Computed values

compound  space group  case  method  remark  result
Ta5W  Cmmm  (010) surface, 13.8 Å film  DFT (r2SCAN)  -  electronic density of states near the Fermi level (within about 0.2 eV) 1.183 states/eV per atom
Ti<sub>3</sub>Al (trititanium aluminide)  I4/mmm, #139  (1 0 0) face, slab thickness = 3.9 Å  DFT (PBEsol)  -  E<sub>surf</sub> 1.89 J m⁻²
Ag<sub>3</sub>AsS<sub>4</sub> (silver tetrathioarsenate)  I-42m, #121  point defect Bi<sub>S</sub>, on 1 of 32 sublattice sites  PBEsol+D3(BJ)  doubtful: the moment doesn't fit the electron count, so bands are partly filled on this k-mesh  total spin magnetic moment of the cell 0.769 Bohr magnetons; maximum local spin moment 0.257 Bohr magnetons
Mg2Nb16C9  Cm  far pair  DFT (PBEsol)  doubtful  E<sub>int</sub> of the pair (< 0 for attraction) -0.182 eV
tetragonal Pt<sub>3</sub>Al  P4/mbm, #127  point defect Rh<sub>Al</sub>, on 1 of 8 sublattice sites  hybrid DFT (HSE06)  -  energy of substitution 4.50 eV
CoCu<sub>3</sub>Al<sub>4</sub>(1 1 0) surface  P4/mmm, #123  slab thickness = 6.2 Å  DFT (r2SCAN)  -  workfunction 4.69 eV
TiV3C2Ge2  P3m1  Al substituting for Ge (6-fold site), 1 in 8  DFT (r2SCAN)  -  unit-cell edge length a 2.996 angstrom; c lattice constant 12.45 angstrom; mean dopant–neighbour distance over the 6 closest atoms 2.655 angstrom; relative variation of the volume per atom -0.008 %
Zr<sub>6</sub>RuBi<sub>2</sub>  P31m, #157  neutral point defect V<sub>Bi</sub>, 27-atom simulation cell, with respect to the elemental phases  SevenNet-l3i5 (machine-learned potential)  -  formation energy E<sub>f</sub> 2.40 eV